Calculated properties

Within r²SCAN, the (101̄0) face of hexagonal BeCaSi [P6₃/mmc, no. 194] is found to have a γ_surf of 1.11 J m⁻².

Within r²SCAN, the (100) face of triclinic Ba₄LiGe₂ON₅ [P1̄, no. 2] is found to have a γ_surf of 0.73 J m⁻².

Within r²SCAN+rVV10, the (331) surface of zinc-blende BP [F-43m] (remark: may be polar) is found to have a γ_surf of 2.64 J m⁻².

The (01-12) surface of NaSnCl3 [R3c] was studied in r²SCAN+rVV10, where its γ_surf equals 0.17 J m⁻².

The (011̄1) face of trigonal Ga₃NaN₃H [P3m1, no. 156] was studied in r²SCAN (remark: may be polar), where its γ_surf equals 1.70 J m⁻².

Within r²SCAN, the (010) face of orthorhombic AlNbHf₂ [Cmcm, no. 63] is found to have a γ_surf of 2.09 J m⁻².

The (100) face of tetragonal Hg₂Mg₄Si [P4/mmm, no. 123] was studied in r²SCAN, where its γ_surf equals 0.73 J m⁻².

Within r²SCAN, the (012) surface of Rh8ZnGeSi2 [Pm] is found to have a γ_surf of 2.08 J m⁻².

The (211) surface of NF3 [P213] was studied in r²SCAN+rVV10 (remark: perhaps lowered by a distortion), where its γ_surf equals 0.07 J m⁻².

Within r²SCAN, the (100) face of orthorhombic MnGe₃O₈ [Immm, no. 71] is found to have a γ_surf of 1.20 J m⁻².

Within r²SCAN+rVV10, the (210) face of tetragonal ordered Mg₀.₂Cd₀.₈S [I4̄, no. 82] is found to have a γ_surf of 0.62 J m⁻².

Within r²SCAN, the (100) face of cubic SnSc₃N [Pm3̄m, no. 221] is found to have a γ_surf of 1.19 J m⁻².

Within r²SCAN, the (20-21) surface of Mg2Zn3Ga [P63/mmc] is found to have a γ_surf of 0.83 J m⁻².

The (011̄5) face of rhombohedral Mo₂BaK₂O₈ [R3m, no. 160] was studied in r²SCAN+rVV10, where its γ_surf equals 0.55 J m⁻².

The (111) surface of LiLaMg2 [F-43m] (another cut) was studied in r²SCAN, where its γ_surf equals 0.87 J m⁻².

Within r²SCAN+rVV10, the (201) face of monoclinic Ta₃SeS₈ [P2₁/m, no. 11] is found to have a γ_surf of 0.31 J m⁻².